DFT results

HfO2 doped with 12.5% W (cation-site basis) in the polar orthorhombic Pca2_1 phase, with 6.25% cation vacancies (cation-site basis) as charge compensation, cell and ions relaxed to zero stress, single Hf26W4O64 SQS cell
functional: HSE06 hybrid DFT
remark: not checked against measurements
lattice constant a: 5.309 Å
lattice constant b: 5.012 Å
lattice constant c: 5.078 Å